Computed values

According to r²SCAN, a (001) film of Au6Ag5In (about 12 Å thick ({110} on the underlying tetragonal axes), with Hg for the outermost Au) (remark: doubtful) has an electron work function of 4.39 eV. According to HSE06, a vanadium-on-Hf substitution (site 1 of 3) in Hf3SnO8 (P2) (site fraction 1/6) has a calculated HOMO-LUMO gap of 2.958 eV, a total spin magnetic moment of the cell of 1 μB and a maximum local spin moment of 0.978 μB. At the r2SCAN+rVV10 level, PbGeAs4Te8 (Cm) shows a mean bond length at the Ge site for 3-fold coordination of 2.742 Å and a mean bond length at the Pb site for 3-fold coordination of 3.024 Å. At the PET-MAD-S 1.6 (machine-learned potential) level, YPtZnAl2 (I4mm) shows a c44 of 42.10 GPa, a ν_VRH of 0.365, an isotropic aggregate V_P of 4.301 km/s, a speed of sound (shear waves, polycrystal) of 1.981 km/s and a θ_D^el of 251.7 K.